- Co substituting for W at the (112)[1-10] symmetric tilt grain boundary in C11b WSi2, substituting on the most compressed W site, one solute atom per 0.82 nm²: r2SCAN (remark: not checked against measurements) E_seg relative to a substitutional site in bulk WSi₂ (negative if bound) -0.52 eV